formula  system  functional  remark  result
clean Ru(0001) surface  reaction MoO2Cl2 → MoOCl2* + O* at a full inhibitor layer of acetic acid (bound by AcOH → C2H3O2* + ½ H2; 7.6 per nm²), 1.57 nm² supercell  r2SCAN+rVV10  not checked against measurements; the inhibitors move aside, over an unknown barrier  transition-state energy (relative to the separated reactants) 1.54 eV; shift of the transition-state energy by the inhibitor (inhibited less uninhibited surface, each at its best site) 4.60 eV; reaction energy (from the separated reactants to the adsorbed products) 1.02 eV
amorphous SiO₂ film surface with an areal OH density of 4.1/nm²  reaction O-[C3H9Si]* + Ru(dmpd)2 → O-Ru(dmpd)* + [C3H9Si]dmpd (Ru(dmpd)2 = bis(2,4-dimethylpentadienyl)ruthenium) at a full inhibitor layer of (dimethylamino)trimethylsilane (bound by SiMe3(NMe2) + H* → SiC3H9* + C2H7N; 2.8 per nm²), 1.45 nm² supercell  HSE06-D3(BJ)//r2SCAN+rVV10  not checked against measurements; from a constrained structure, not a true saddle; one patch of a glass that a learned potential made; the slab has a lower form  transition-state energy (relative to the separated reactants) 4.23 eV; activation barrier (from the adsorbed state) 4.88 eV
amorphous Al2O3 with 7.2 OH per nm²  reaction [C2H2N3]* + Mo(CO)6 → [C2H2N3]Mo(CO)5* + CO at a full inhibitor layer of 1,2,4-triazole (bound by triazole + OH* → C2H2N3* + H2O; 2.7 per nm²), less one molecule per cell,, 1.11 nm² cell  optB88-vdW//r2SCAN+rVV10  not checked against measurements; an unconfirmed saddle; one patch of a glass that a learned potential made; the slab has a lower form  transition-state energy (relative to the separated reactants) 0.71 eV; activation barrier (from the adsorbed state) 1.47 eV
TiN (100), bare  reaction Si2Cl6 → SiCl3* + SiCl3*, 1.16 nm² supercell  r2SCAN+rVV10  this method missed its lab check on barriers  transition-state energy (relative to the separated reactants) -2.48 eV
amorphous Si₃N₄ with 4.3 NH₂ and 4.3 NH per 100 Å² of surface  reaction [C6H4N3]* + Mo(CO)6 → [C6H4N3]Mo(CO)5* + CO at a full inhibitor layer of benzotriazole (bound by benzotriazole + NH2* → C6H4N3* + NH3; 3.4 per nm²), 1.16 nm² supercell  r2SCAN+rVV10  not checked against measurements; its edge-sharing tetrahedra may be unusually reactive; one patch of a glass that a learned potential made; other bonds change too; the slab has a lower form  transition-state energy (relative to the separated reactants) 1.08 eV; activation barrier (from the adsorbed state) 1.72 eV; reaction energy (from the separated reactants to the adsorbed products) 0.64 eV; reaction energy (from the separated reactants to the separated products) 0.65 eV
vitreous HfO₂  reaction Hf-O + NH3 → Hf-NH2 + H-O of one molecule with one Hf-O bond, lowest value found among bonds of this type  PBE0-D3(BJ) on r2SCAN+rVV10 geometries  barely checked against measurements; a learned potential made the glass; probably about 0.2 eV too low, to judge by coupled cluster on molecules; the search is unsure in glasses with a metal; the attacked bond doesn't fully break  transition-state energy (relative to the free gas and the empty glass) 0.00 eV
clean Cu(111) surface  reaction Hf(NMe2)4 → Hf(NMe2)3* + NMe2* (Hf(NMe2)4 = tetrakis(dimethylamido)hafnium) at a full inhibitor layer of pyrrole (bound by pyrrole → C4H4N* + ½ H2; 4.0 per nm²), less one molecule per cell,, 1.48 nm² supercell  rev-vdW-DF2//r2SCAN+rVV10  not checked against measurements; from a constrained structure, not a true saddle; the inhibitors move aside, over an unknown barrier  transition-state energy (relative to the separated reactants) -0.61 eV; activation barrier (from the adsorbed state) 0.36 eV
amorphous ZrSiO4  reaction Si-O + H2O → Si-OH + H-O of one molecule with one Si-O bond, at one 1.67 Å bond picked for a low transition state, with the attacked Si bonded to 4 O, and the leaving O to 1 Si and 2 Zr at angles of 98° and 105° to the bond  r2SCAN+rVV10  barely checked against measurements; a learned potential made the glass; probably about 0.2 eV too low, to judge by coupled cluster on molecules; the search is unsure in glasses with a metal  transition-state energy (relative to the free gas and the empty glass) -0.07 eV
clean W(110) surface  reaction HfCp(NMe2)3 → Hf(C5H5)(NMe2)2* + NMe2* (HfCp(NMe2)3 = (cyclopentadienyl)tris(dimethylamido)hafnium) at a full inhibitor layer of N,N-dimethylaniline (bound by PhNMe2 → C8H10N* + ½ H2; 2.0 per nm²), 1.48 nm² supercell  optB88-vdW//r2SCAN+rVV10  not checked against measurements; from a constrained structure, not a true saddle  transition-state energy (relative to the separated reactants) 5.64 eV; activation barrier (from the adsorbed state) 6.74 eV; shift of the transition-state energy by the inhibitor (inhibited less uninhibited surface, each at its best site) 7.87 eV
a-SiCN:H with 21 at.% H (modeled as Si₄₆N₃₂C₂₆H₂₈)  reaction Si-C + HF → Si-F + H-C of one molecule with one Si-C bond, attack at Si with 2 N and 2 C nearest neighbors, breaking a typical 1.91 Å bond to C, which has 4 Si neighbors and bond angles of 98°, 118° and 137° with that bond  r2SCAN on r2SCAN+rVV10 geometries  barely checked against measurements; the glass is a bond-switching model; this glass's gap and easiest reactions may be those of defects; probably about 0.2 eV too low, to judge by coupled cluster on molecules  transition-state energy (relative to the free gas and the empty glass) 0.95 eV; activation barrier (from the molecule's lowest state beside the bond) 0.59 eV
hydroxylated (0001) face of hexagonal wurtzite ZnO with OH in bridging positions at 5.6 groups per nm²  reaction O-H* + SiMe3(NMe2) → O-SiMe3* + HNMe2 (SiMe3(NMe2) = (dimethylamino)trimethylsilane), 1.08 nm² supercell  HSE06-D3(BJ)//r2SCAN+rVV10  r2SCAN+rVV10 missed its lab check on barriers; a lower path may exist; the polar slab has an unscreened field  transition-state energy (relative to the separated reactants) 0.01 eV
amorphous SiO_x network with stoichiometry x = 1.75 (represented by Si₄₀O₇₀)  reaction Si-Si + HF → Si-F + H-Si of one molecule with one Si-Si bond, site-averaged over 3 representative bonds  r2SCAN on r2SCAN+rVV10 geometries  barely checked against measurements; the glass is a bond-switching model; probably about 0.2 eV too low, to judge by coupled cluster on molecules; many such bonds gave no path  transition-state energy (relative to the free gas and the empty glass) 1.63 eV; activation barrier (from the molecule's lowest state beside the bond) 1.82 eV
amorphous TiO₂ film surface with an areal OH density of 4.1/nm²  reaction Ru(tmm)(CO)3 → Ru(tmm)(CO)2* + CO (Ru(tmm)(CO)3 = tricarbonyl(trimethylenemethane)ruthenium) at a full inhibitor layer of ethanol (bound by EtOH + OH* → C2H5O* + H2O; 4.1 per nm²), 1.46 nm² supercell  r2SCAN+rVV10  not checked against measurements; one patch of a glass that a learned potential made  transition-state energy (relative to the separated reactants) 1.35 eV; activation barrier (from the adsorbed state) 2.05 eV; shift of the transition-state energy by the inhibitor (inhibited less uninhibited surface, each at its best site) 0.37 eV; reaction energy (from the separated reactants to the adsorbed products) 0.69 eV; reaction energy (from the separated reactants to the separated products) 0.89 eV
non-crystalline SiC hydrogenated to 42 at.% H (cell formula Si₄₀C₄₄H₆₀)  reaction Si-Si + HCl → Si-Cl + H-Si of one molecule with one Si-Si bond, for cleavage of one 2.4 Å bond chosen for its low TS energy, with attack on Si bound to 3 C and 1 Si, the leaving-group Si joined to 3 C and 1 Si at 96°, 101° and 118° to the cleaved bond  rev-vdW-DF2 on r2SCAN+rVV10 geometries  barely checked against measurements; the glass is a bond-switching model; probably about 0.2 eV too low, to judge by coupled cluster on molecules  transition-state energy (relative to the free gas and the empty glass) 0.29 eV; activation barrier (from the molecule's lowest state beside the bond) 0.56 eV
hydrogenated amorphous silicon nitride (SiN:H) with 20% H (modelled as Si44N62H26)  reaction Si-N + H2O → Si-OH + H-N of one molecule with one Si-N bond, at one 1.79 Å bond picked for a low transition state and for a low product, with the attacked Si bonded to 1 H and 3 N, and the leaving N to 1 H and 2 Si at angles of 109° and 136° to the bond  rev-vdW-DF2 on r2SCAN+rVV10 geometries  barely checked against measurements; the glass is a bond-switching model; probably about 0.2 eV too low, to judge by coupled cluster on molecules; includes a lasting rearrangement of the glass  transition-state energy (relative to the free gas and the empty glass) 0.08 eV
hydroxylated monoclinic ZrO₂ (1̄11) surface with a bridging OH density of 4.5 nm⁻²  reaction butanal → butanal* (bound by its C and its O), 1.33 nm² supercell  r2SCAN+rVV10  this method missed its lab check on barriers  transition-state energy (relative to the separated reactants) -1.15 eV